## ZrNbGaGe3 (C2, monoclinic)
r²SCAN results
K0: 132 GPa

## Nd2SmTaN4 (C2/c, monoclinic)
PBEsol results
K0: 179 GPa

## (0 0 1)-oriented ordered W0.5Mo0.5S2 surface (Pnma, orthorhombic)
r²SCAN results
surface energy: 0.0 J/m^2

## MgBeAl2Si2N6 (Cm, monoclinic)
r²SCAN results
K0: 209 GPa

## Ta3Ir12Ge2 (P21/m, monoclinic)
r²SCAN results
ρ_calc: 19.45 g cm⁻³
decomposition energy (negative if stable): 55 meV per atom
E_coh per atom: 7.44 eV atom⁻¹
density of states at the Fermi level: 0.43 per eV per atom

## ordered CaHg1.5Cd0.5O3 (C2/m, monoclinic)
HSE06 results
theoretical smallest direct gap: 3.50 eV

## Ti3Si2B2 (P-3m1, trigonal)
r²SCAN results
volume: 12 Å³/atom

## BaSr8CaSi4Se8 (Pmn21)
r²SCAN results
modulus of elasticity in shear: 25 GPa
elastic modulus: 63 GPa

## ZnCo2F6 (P42/mnm, tetragonal)
HSE06 results
theoretical band gap: 4.8 eV

## SrMg4Te5 (P213, cubic)
r2SCAN+rVV10 results
E_form: -1.2 eV atom⁻¹

## Li3Rh4AgCd4Sn4 (P-43m, cubic)
r2SCAN+rVV10 results
ρ_calc: 8.91 g cm⁻³
decomposition energy (negative if stable): 59 meV per atom
E_coh per atom: 3.49 eV atom⁻¹
density of states at the Fermi level: 0.48 per eV per atom

## Ti7Pd11In2 (P4/mmm, tetragonal)
r²SCAN results
K0: 153 GPa

## PtSn2O6 (P42/mnm)
r2SCAN+rVV10 results
magnetic moment per atom: 0.0 μB/atom

## CaAlSnN3 (Pmn21)
HSE06 results
theoretical band gap: 2.9 eV

## Pb15TcO16 (P4mm, tetragonal)
HSE06 results
theoretical band gap: 0.8 eV

## HfZrAl19B42 (Pm, monoclinic)
r²SCAN results
ρ_calc: 3.76 g cm⁻³
decomposition energy (negative if stable): 47 meV per atom
E_coh per atom: 5.51 eV atom⁻¹
density of states at the Fermi level: 0.14 per eV per atom

## (0001)-oriented V13WS26 surface (P-3, trigonal)
r²SCAN results
remark: on the W side of (0001), next to W
r2SCAN E_act for surface dissociation of CH4 (gas-phase initial state): 0.24 eV
r²SCAN barrier height ΔE‡ for dissociating adsorbed CH4: 0.63 eV
ETS(CH4 dissociation, r²SCAN): 0.24 eV
r2SCAN energy of CH4 fragments coadsorbed on neighboring sites: -0.64 eV

## (1 0 -3)-oriented B14As3P11 surface (C2, monoclinic)
r2SCAN+rVV10 results
surface energy: 2.2 J/m^2

## (1 3 1)-oriented Pt4CuAl surface (Cmmm, orthorhombic)
PBEsol results
surface energy: 1.8 J/m^2

## PdHf2S4 (C2/m, monoclinic)
r²SCAN results
ρ_calc: 6.77 g cm⁻³
decomposition energy (negative if stable): 38 meV per atom
E_coh per atom: 5.61 eV atom⁻¹

## Zr6In2C5 (R-3m)
r²SCAN results
ρ_calc: 6.83 g cm⁻³
decomposition energy (negative if stable): 30 meV per atom
E_coh per atom: 6.78 eV atom⁻¹
density of states at the Fermi level: 0.33 per eV per atom

## K3Ta4N8 (P-4, tetragonal)
r²SCAN results
remark: the magnetic order is undecided
largest local moment: 0.12 Bohr magnetons
μ0M: 0.04 T
abs(P(EF)): 96 %

## (0 1 0)-oriented ordered RbIrPtGe0.75Si0.25As surface (C2, monoclinic), slab: large
r²SCAN results
DFT-r2SCAN adsorption energy of atomic carbon: 4.11 eV

## VMn8Si2B9 (Cmcm)
r²SCAN results
theoretical band gap: 0.0 eV

## BiAlO4 (Cmmm)
r2SCAN+rVV10 results
magnetic moment per atom: 0.0 μB/atom

## (0 1 0)-oriented BaLa4NiS4 surface (Cmcm, orthorhombic), NSP calculation
r²SCAN results
surface energy: 0.3 J/m^2

## LiInSiTe4 (P2221, orthorhombic)
r2SCAN+rVV10 results
E_form: -0.4 eV atom⁻¹

## MgBeTe2 (Pna21, orthorhombic), Li-on-Be substitution
r2SCAN, against HSE06's band edges results
EA − EV of the dopant: 0.46 eV
depth ΔE of the deepest defect level from the closer of Ec and Ev: 0.46 eV

## Cu3Ga4PS6 (R3, rhombohedral)
the study of doping limits (r2SCAN, against HSE06's band edges) results
lowest Fermi level attainable by p-type doping, referenced to the VBM: 0.12 eV
n-type doping limit below the conduction band minimum: 0.75 eV
min(n-type doping limit below CBM, p-type doping limit above VBM): 0.12 eV

## (1 1 0)-oriented MnRh4Ga3 surface (Fd-3m, cubic), slab: large
learned potential, on a structure that it relaxed and DFT didn't results
machine-learning force field (MLFF) adsorption energy ΔE_ads of O at a geometry relaxed only with the MLFF: 0.40 eV

## MgHg3SeS3 (Pmm2)
r2SCAN+rVV10 results
ρ_calc: 6.51 g cm⁻³
decomposition energy (negative if stable): 51 meV per atom
E_coh per atom: 2.55 eV atom⁻¹

## Al3Si2As3 (Pmn21, orthorhombic)
HSE06 results
theoretical smallest direct gap: 1.71 eV